Computed values

DFT-PBEsol run on TaP (space group P-6m2) finished: ρ = 11.35 g/cm^3, average distance from each atom to its closest neighbor = 2.519 angstrom, a-axis length = 3.285 angstrom, lattice parameter c = 3.316 angstrom, mean distance between the phosphorus site and the 6 closest atoms = 2.519 angstrom [experiment: TaP (I41md): density 11.1 g/cm³ (given as specific gravity)]
r2SCAN+rVV10 run on HfPtS2Te2, sheet, +1.5% uniaxial strain along a shortest lattice vector (remark: doubtful) finished: DOS within ~0.2 eV of EF = 0.251 states/eV per atom
rev-vdW-DF2 run on Ba₃SnI₈ (space group P3m1, No. 156) finished: CBM effective mass = 0.50 m_0
PET-MAD-S 1.6 (machine-learned potential) run on ordered Ge₀.₃₇₅Si₀.₆₂₅ (space group P3m1, No. 156) finished: cell volume per atom = 21 Å³ per atom